Computed values

## a-InGaZnO4 at a low density of 4.75 g/cm³, In atom (neighbours O at 2.03, 2.08, 2.09 and 2.13 Å; nearest metal Zn at 3.26 Å; 5.42 Å from the defect) at an O vacancy holding one H (charge 0; as H on metal; the missing O was bonded to 2 In, 1 Ga and 1 Zn; nearest metals In at 1.9 Å, In at 2.5 Å, Zn at 2.6 Å, Ga at 2.9 Å and Zn at 3.4 Å)
HSE06 on r²SCAN geometries results
remark: not checked against measurements; a learned potential made the glass; it may ionize in a larger cell; this method's Ga and In couplings were 30 to 70% too small in two measured radicals; the isotropic part lacks core polarization; this form is never the stable one in HSE06
isotropic hyperfine interaction with the indium-115 nucleus: 125 MHz
A_min(¹¹⁵In) (hyperfine principal value of smallest magnitude): 124 MHz
intermediate-magnitude principal value of the ¹¹⁵In hyperfine tensor: 125 MHz
strongest principal hyperfine coupling to the indium-115 nucleus: 126 MHz